Computed values

compound	space group	system	expt.	theory	incompressibility [GPa]
Hf2ZrSe6	P-3m1	-	-	PBE+D3(BJ)	36
Hf3ZrO8	P2/m	-	-	MACE-MPA-0 (machine-learned potential)	205
cubic lead titanate	-	starting symmetry: Pmmm	PbTiO3 (P4mm): bulk modulus = 81.56 GPa	PBE+U	178
MgBi2HfO6	R3	-	-	MACE-MPA-0 (machine-learned potential)	96
Hg8SSe4Te3	P3m1	-	-	Stillinger-Weber (force field)	48
Se	Pm-3m	-	Se (P3121): bulk modulus = 7.9 GPa (298 K, isothermal, crystalline)	PBE	67
CaPbTi2O6	Pmm2	-	-	PBE	71
Mo3TlN	Pm-3m	at the lattice parameters of Ti3TlN	-	PET-OMat-S (machine-learned potential)	208